crystal & space group & functional & result \\
\hline
LiZrSbS$_4$ & No. 74 & r2SCAN & conduction-band effective mass along a 0.33 m_e; m$_e$*[010] 0.98 m_e; c-axis electron effective mass 11 m_e \\
silver manganese chloride AgMnCl$_4$ & No. 15 & r2SCAN+U+rVV10 & in-plane electron effective mass 6.4 m_e; electron DOS effective mass 6.4 m_e; effective conduction band density of states (300 K) 4e+20 cm^-3; spacing of the two lowest conduction bands in the spin channel of the CBM 0.00 eV; effective mass (holes) 2.6 m_e; m$_h$* (∥ layers) 2.3 m_e \\
Ta$_8$VC$_4$S$_8$ & No. 166 & r2SCAN & first-neighbor distance r(Ta–C) 2.20 Å; first-neighbor distance r(Ta–S) 2.47 Å; first-neighbor distance r(V–S) 2.47 Å \\
TlCu(BF$_4$)$_2$ & No. 148 & HSE06 & calculated bandgap energy 3.8 eV \\
Rh$_2$PdSn$_4$ intermetallic & No. 166 & r2SCAN & mean Bader atomic volume of rhodium 20.2 Å³; mean Bader atomic volume of palladium 20.1 Å³; mean Bader atomic volume of tin 20.5 Å³ \\
Y$_2$Pt$_4$InAl$_3$ intermetallic & No. 115 & r2SCAN & cell volume per atom 19 A^3/atom \\
rubidium silver lead bromide RbAgPb$_2$Br$_6$ & No. 146 & r2SCAN+rVV10 & average electron effective mass 0.72 m_e \\
lithium protactinium plutonium selenide Li$_3$Pa$_2$PuSe$_6$ & No. 12 & r2SCAN & first-neighbor distance r(Li–Se) 2.79 Å; first-neighbor distance r(Pa–Se) 2.90 Å; first-neighbor distance r(Pu–Se) 2.95 Å \\